Calculated properties

With PBEsol, we obtain for Ru in Fm-3m (sheared along [1-10] on (110), cell otherwise free to relax) a true shear stress (at 1.4% shear strain) of 1.80 GPa, a true shear stress (at 3.5% shear strain) of 4.55 GPa, a true shear stress (at 7% shear strain) of 9.65 GPa and a true shear stress (at 10.5% shear strain) of 15.1 GPa.